Calculated properties

Ir(CH2CHCH2)3 adsorbed on the Ir(111) surface was studied in detailed balance with unit sticking on optB88-vdW//rev-vdW-DF2 (remark: the same calculation in rev-vdW-DF2 missed its lab check on binding energies), where its desorption rate constant at 200 °C, log10(k/s⁻¹) equals 2.9, its desorption rate constant at 300 °C, log10(k/s⁻¹) equals 5.5 and its desorption rate constant at 400 °C, log10(k/s⁻¹) equals 7.3.
Within HSE06, titanium substituting for gallium in wurtzite gallium(III) nitride (charge 0, spin 1/2, about Cs symmetry, nucleus: Ga with 4 N at 1.94 to 1.96 Å, 3.23 Å from the atom with the most spin, mean of 2 alike) is found to have an atomic spin population (Voronoi partitioning) of 0.006 electrons, a s-orbital spin population in the atom's PAW sphere of 0.002 electrons, a Np↑ − Np↓ in the atom's PAW sphere of 0.003 electrons and an integrated d spin density inside the atomic PAW sphere of 0.001 electrons.
gaseous SnMe3(acac) (name: (acetylacetonato)trimethyltin) was studied in ωB97M-V//ωB97X-D3(BJ), where its C(2p) character of the attached electron's orbital at the anion's equilibrium geometry equals 64 %, its O(2p) character of the attached electron's orbital at the anion's equilibrium geometry equals 22 %, its H(1s) character of the attached electron's orbital at the anion's equilibrium geometry equals 9 %, its excess-electron MO fraction outside the free atoms' occupied AO shells (optimized anion) equals 5 % and its RMS radius of the excess-electron orbital in the relaxed anion equals 2.1 angstrom.
gaseous Mo(SiCl(OSiH3)2)Cl4 was studied in ωB97M-V//ωB97X-D3(BJ), where its 2S+1 (ground state) equals 2.
Within r2SCAN with semicore states, an O atom (bonded to 1 In, 1 Ga and 1 Zn at 1.81 to 2.17 Å) (the lower in coupling of 2 such) in amorphous In-Ga-Zn-O (In:Ga:Zn = 3:1:2) (quenched sample no. 7, free of defects) (remark: such values missed their lab check; a learned potential made the glass) is found to have a ¹⁷O QCC (C_Q) of 4.40 MHz.
an adatom of S on free-standing monolayer SnS (puckered) was studied in r2SCAN+rVV10 with spin–orbit coupling (remark: one charge is never the lowest in HSE06 (negative U); an unsure charge correction; such values missed their lab check), where its E(+2/+1) - E_VBM equals -0.24 eV, its E_CBM - E(+2/+1) equals 2.02 eV and its absolute (+2/+1) transition level (vacuum level = 0) equals -5.20 eV.
nitrogen substituting for oxygen in amorphous indium gallium zinc oxide (In:Ga:Zn = 5:1:3) (O site originally coordinated by Zn (1.99 Å) and two In (2.05 and 2.09 Å)) was studied in HSE06 (remark: a learned potential made the glass; not checked against measurements, and a related check on crystals missed; one site in one model), where its E(+1/-1) - E_VBM equals 1.59 eV.
Within r2SCAN, a potassium interstitial in bixbyite indium sesquioxide [Ia-3, No. 206] (in the most stable geometry along its diffusion pathway) (remark: a rival form or path lies close; not checked against measurements) is found to have a lowest of the three principal elastic dipole components, charge +1, Fermi level pinned to the VBM (positive = lattice dilation) of 11.6 eV, a middle of the three eigenvalues of the elastic dipole P, charge state q = +1, Fermi level pinned at the VBM, P > 0 for expansion of 26.0 eV and a maximum eigenvalue of the elastic dipole tensor Pij for q = +1 and EF = E_VBM (positive = expansive) of 26.0 eV.